Calculated properties

With r2SCAN+rVV10, we obtain for the band of the O-H stretch of hydrogen-bonded OH bonded to Mo and Si (one mode per cell) at the reacting site before the step O-H* + O-MoCl4* → (O)2MoCl3* + HCl (earlier: MoCl5 binds at O-H and loses Cl as HCl) on amorphous SiO2 surface with 4.1 OH groups per nm² (1.5 nm² cell) (remark: such values missed their lab check in r2SCAN+rVV10; one small patch, and a learned potential made the glass; rough for a hydrogen-bonded group) a ν_anh (Morse estimate) of 3021 cm-1.
Calculations on a vacancy of In next to interstitial H in InGaZnO4 [P2/m] (Ga and Zn ordered in rows, charge -1, spin 1/2, on the In site with 6 O at a mean 2.19 Å, about Cs symmetry, nucleus: Ga with 5 O at 1.87 to 2.17 Å, 4.8 Å from the atom with the most spin, mean of 2 alike) with DD-PBE0 on HSE06 geometries yield an e²qQ/h for ⁶⁹Ga of 8.69 MHz and a net unpaired spin inside the atomic Voronoi polyhedron of 0.000 electrons.
Calculations on a complex of an interstitial H atom and a N atom occupying an O lattice site in baddeleyite-type hafnia (charge +2, on the O site with 3 Hf at 2.04 to 2.14 Å, atom: Hf with 6 O at 2.08 to 2.21 Å and 1 N at 2.27 Å, 2.3 Å from the defect) with r2SCAN yield a ground-state Bader charge of Hf of 2.62 e and a Bader charge difference Δq of Hf (defective minus pristine crystal) of -0.03 e.
With r2SCAN+rVV10, we obtain for the reaction Ru(CO)5* → Ru(CO)5(g) at the added Ru atom (originally bonded to 3 Ru) on (0001) surface of ruthenium with one adatom (1.57 nm² cell) (remark: not checked against measurements; a state may be metastable; its electronic state is in doubt) an energy cost of releasing the etch product from the surface into the gas phase of 3.51 eV.
Calculations on WF4 adsorbed on Si-terminated t-WSi2(112) with detailed balance with unit sticking on RPBE//rev-vdW-DF2 (remark: the same calculation in rev-vdW-DF2 missed its lab check on binding energies; some starts fell apart, so it may be short-lived) yield a log10 of the thermal desorption rate constant k_des in s⁻¹ at 200 °C of -0.9, a log10 of the thermal desorption rate constant k_des in s⁻¹ at 300 °C of 2.2 and a log10 of the thermal desorption rate constant k_des in s⁻¹ at 400 °C of 4.3.
Calculations on an SnS-type monolayer of GeSe at the transition state of uniform polarization reversal (doped by two symmetric gates, carriers at 300 K, atoms held fixed) with PBEsol (remark: not checked against measurements) yield an electronic free energy relative to its polar form with 10×10¹³ holes per cm² of 23.94 meV per 4-atom cell, an electronic free energy relative to its polar form with 3×10¹³ holes per cm² of 23.17 meV per 4-atom cell, an electronic free energy relative to its polar form with 1×10¹³ holes per cm² of 22.59 meV per 4-atom cell, an electronic free energy relative to its polar form with no carriers of 22.8 meV per 4-atom cell, an electronic free energy relative to its polar form with 1×10¹³ electrons per cm² of 19.07 meV per 4-atom cell and an electronic free energy relative to its polar form with 3×10¹³ electrons per cm² of 11.60 meV per 4-atom cell.
Calculations on the reaction N(CH3)2* + NH3* → HN(CH3)2* + NH2* on Mo(110) with rev-vdW-DF2 yield a d_TS(N-H), breaking bond of 1.29 angstrom, a d(N–H) at the transition state for the incipient bond of 1.31 angstrom, a transition-state imaginary-mode wavenumber with immobile slab atoms, sign dropped of 1205 cm-1, a Q_ads^TS (Bader, net) of -0.50 e and a ΔZPE‡ (forward) of -0.11 eV.